When PCl3 adsorbed on Cl-terminated Si₀.₅Ge₀.₅(100)-(2×1) (one Cl per dimer atom) (1.22 nm² slab cell, gas phase at 10 Pa) is calculated with transition-state theory on r²SCAN+rVV10 (remark: not checked against measurements; one random arrangement of the alloy), the log10 θ_eq of the intact molecule at 250 °C, neglecting reactions is -9.7.
We ran rev-vdW-DF2 on an ordered monolayer of the thiol C8H18S (R-SH → RS* + H*, R = octyl, H* on a surface anion) on HfO₂(1̄11) (monoclinic, clean surface) (packing density 2.29 molecules/nm², 1 per supercell) and found that its tail gauche bond count is 0 per cell, its avg. no. of bonds to substrate is 2 per molecule and its average adsorbate–substrate bond length d(S–Hf) is 2.74 Å.
We ran ωB97M-V//PBE0-D3(BJ) on the gas-phase reaction AsH2(NCO) → AsH + HNCO (remark: not checked against measurements; the products need a change of spin) and found that its one-step enthalpic barrier at 298 K is 214.3 kJ mol⁻¹, its ΔG‡ (298 K, 1 bar), one step is 214 kJ mol⁻¹, its ΔG‡ (500 K, 1 bar), one step is 213 kJ mol⁻¹ and its ΔG‡ (700 K, 1 bar), one step is 212 kJ mol⁻¹.
We ran rev-vdW-DF2 on the reaction Al(N(CH3)2)3Br* → Al(N(CH3)2)3* + Br* on Al-terminated Al3Ti(110) (remark: this method missed its lab check) and found that its forward barrier E_a,fwd, referenced to the adsorbed reactant is 0.76 eV.
When Sc-doped zinc-blende GaN (41.7% of cations replaced) (zero external stress, random alloy modelled by one Ga₂₈Sc₂₀N₄₈ SQS) is calculated with PBEsol (remark: not checked against measurements), the energy relative to the wurtzite phase is 68.3 meV per formula unit.
When dichlorobis(cyclopentadienyl)hafnium adsorbed on a-TiO₂ with a surface OH coverage of 4.1 per nm² (1.46 nm² surface unit cell) is calculated with r²SCAN+rVV10 (remark: one patch of a glass that a learned potential made), the nearest-neighbour distance from the molecule's Hf to surface O is 2.14 Å, the nearest-neighbour distance from the molecule's Cl to surface Ti is 2.54 Å, the nearest-neighbour distance from the molecule's Cl to surface H is 2.23 Å, the maximum Hf-Cl bond strain in the molecule on adsorption is 13 % and the Bader charge of the adsorbate is 0.08 e.
We ran r²SCAN+rVV10 on an O atom (in a molecule with no bond to the surface; bonded to P) of intact adsorbed BuPO3H2 on amorphous SiO2 with 4.1 Si-CH3 per nm² (coverage 0.69 per nm²) (remark: one small patch, and a learned potential made the glass) and found that its O–P bond length is 1.47 Å and its height z (z = 0 at the top heavy atom of the adsorbate-free surface) is -1.5 Å.
We ran PBEsol on lithium- and hafnium-codoped wurtzite AlN, with 2.08% and 4.17% of cation sites occupied, respectively (fully relaxed, single Al₄₅Hf₂LiN₄₈ SQS, single domain) (remark: not checked against measurements) and found that its C11 is 354 GPa, its C12 is 135 GPa, its C13 is 112 GPa, its C33 is 311 GPa and its C44 is 105 GPa.